DFT results

## hydroxylated monoclinic ZrO2 (-111) facet with 4.5 μ-OH groups per nm², surface Zr atom (bonded to 6 O and H; 1.3 Å below the adsorbate-free surface's top heavy atom) beside intact adsorbed SiH2I2, coverage = 0.75/nm2
PBEsol ΔSCF on r²SCAN+rVV10 geometries results
remark: its lab check passed, but had no case like this; at best metastable, as a reacted form is lower; a bond of the surface opens; less sure for a transition metal in a compound
Zr 3d5/2 binding energy shift relative to the substrate peak: 0.13 eV